Computed values

Calculations on Sr2CdSb2 in Cmc21, no. 36 (same cell size and shape as Ba2CdSb2) with HSE12s yield a calculated band gap of 1.0 eV.
Calculations on Al2LaSi2 in P4/mmm, no. 123 with WC (remark: doubtful) yield a DOS within ~0.2 eV of EF of 0.457 states/eV per atom.
With vdW-DF2, we obtain for Sr3MgO in Pm-3m, no. 221 (remark: without LO-TO splitting) a top zone-centre optical mode of 191 cm⁻¹.
With DFT-LDA, we obtain for Sn2N2Se in P63/mmc, no. 194 a DOS within ~0.2 eV of EF of 0.217 states/eV per atom.
Calculations on SrMgAg2Au3 in C2, no. 5 (same cell size and shape as CaMgAg2Au3) with r²SCAN yield a bulk modulus B of 101 GPa.
Calculations on BaCuZn2 in Cmcm, no. 63 ((100) biaxial strain, ε∥ = +3%, ε⊥ = 0) with PET-OMat-S (machine-learned potential) yield a strain energy of 10.46 meV per atom and an avg. in-plane stress (+ = tension) of 2.256 GPa.
With HSEsol, we obtain for Mg4ZnHgAs4 in P3m1, no. 156 (-4.5% uniaxial deformation along [0001]) a strong optical absorption onset E_onset at 10 μm⁻¹ of 1.796 eV, a reflectance at 589 nm of 40.46 %, a 589 nm refractive index of 4.237, an optical extinction coefficient at a wavelength of 589 nm of 1.020, a 193 nm refractive index of 1.229 and an optical extinction coefficient at a wavelength of 193 nm of 2.646.
Calculations on Be5Fe in F-43m, no. 216 (non-spin-polarized) with DFT-LDA yield a calculated band gap of 0.0 eV.
With GGA-PBEsol, we obtain for RbKLi2Cd2Te4 in C222 a heat of formation of -0.8 eV/atom.
With DFT-LDA, we obtain for GdCo2Ge2 in I4/mmm, no. 139 a net magnetization of 0.0 μB/atom.
With r²SCAN, we obtain for KInI3 in R-3 a θD from elastic constants of 100.4 K.
With GGA-PBEsol, we obtain for Ta2Ti2WRu3 in P4mm, no. 99 an elastic tensor component C33 of 420.1 GPa, an elastic tensor component C44 of 78.01 GPa, a Poisson's ratio (Voigt–Reuss–Hill average) of 0.332, an isotropic aggregate VP of 5.322 km s⁻¹, a vt (polycrystal) of 2.668 km s⁻¹ and a θD from elastic constants of 359.9 K.